O vacancy with added S near the amorphous Al$_2$O$_3$/amorphous In$_3$GaZn$_2$O$_8$ interface, 0.4 Å from interface 1 on the amorphous Al$_2$O$_3$ side
functional: r2SCAN
remark: one site in one model; a metastable level in HSE06; the same calculation in HSE06 missed its lab check
thermodynamic transition level ε(+2/+1) relative to the valence band maximum of amorphous In$_3$GaZn$_2$O$_8$: 1.09 eV
thermodynamic transition level ε(+1/0) relative to the valence band maximum of amorphous In$_3$GaZn$_2$O$_8$: 0.62 eV

missing O atom near the interface of amorphous HfO$_2$ with amorphous In$_3$GaZn$_2$O$_8$, 5.5 Å deep in the a-In$_3$GaZn$_2$O$_8$ layer measured from interface 2, bonded to 1 Ga, 1 In and 1 Zn
functional: HSE06
remark: one site in one model; a metastable level; the glass itself may hold the carrier; this method missed its lab check
thermodynamic transition level ε(+1/0) relative to the valence band maximum of amorphous In$_3$GaZn$_2$O$_8$: 2.23 eV
CTL (+1/0) depth below the a-In$_3$GaZn$_2$O$_8$ CBM: 0.03 eV
thermodynamic transition level ε(+1/0) relative to the valence band maximum of amorphous HfO$_2$: 2.41 eV
CTL (+1/0) depth below the a-HfO$_2$ CBM: 3.14 eV